Computed values

With rev-vdW-DF2, we obtain for AsS (#15) (pressurized to 3 GPa) (remark: doubtful) a m_e* of 0.48 m0.
With hybrid DFT (HSE06), we obtain for LiCdSeH (R-3m) a m_e* of 0.22 m0.
Calculations on the barium zinc oxide BaZnO2 (#152) (uniaxial strain ε = +1% along [0001]) with WC yield a m_e* of 0.35 m0.
With mTASK, we obtain for the cesium sodium cadmium phosphide CsNaCd2P2 (#99) (remark: doubtful) a m_e* of 0.28 m0.
Calculations on HgZnO2 (R-3m) with optB88-vdW yield a m_e* of 0.32 m0.
With WC, we obtain for Cs2TeCl4Br2 (#139) a m_e* of 0.65 m0.
With r²SCAN+D3(BJ), we obtain for Sn2Zr2S7Se (#156) a m_e* of 0.68 m0.
Calculations on the lanthanum silver fluoride LaAgF4 (#123) with hybrid DFT (HSE06) yield a m_e* of 0.58 m0.
Calculations on double perovskite Ca3WO6 (+1% equibiaxial strain in (100)) with DFT-PBEsol yield a m_e* of 1.09 m0.
With rev-vdW-DF2, we obtain for the zirconium tin platinum sulfide ZrSnPtS6 (#156) a m_e* of 0.53 m0.
With r²SCAN+D3(BJ), we obtain for C18H12F4 (#2) (uniaxial strain ε = -2% along [010]) (remark: doubtful) a m_e* of 2.09 m0.
Calculations on CaZnSSe (#186) with hybrid DFT (HSE06) yield a m_e* of 0.19 m0.
With mBEEF, we obtain for CuCPS (#160) a m_e* of 0.84 m0.
Calculations on the cesium indium bismuth iodide Cs2InBiI6 (#146) with DFT-PBEsol yield a m_e* of 0.11 m0.
With TPSS, we obtain for Mg3TeSe2 (#71) (remark: doubtful) a m_e* of 0.27 m0.
Calculations on SrCuSeF (#129) with DFT (LDA) yield a m_e* of 0.24 m0.